Computed values

SnCN2H5IBr2 (Pm) | LDA | atomic volume 18 A^3/atom
Ge2PBr (Pmn2_1) | HSE06@PBE | calculated E_gap 1.5 eV
ordered K0.5Rb0.5YCdAs2 (Cm) | AM05 (remark: doubtful: it includes the strain energy of another functional's geometry) | alloy formation enthalpy from the Cmc21 parent compounds RbYCdAs2 and KYCdAs2 0.651 meV/atom
InCu3O2 (R-3m) | MACE-MPA-0 (machine-learned potential) (remark: doubtful: it relaxed to a cell whose proportions differ from the given one's by over 8%; without LO-TO splitting) | maximum zone-center phonon frequency (no LO-TO splitting) 610 cm⁻¹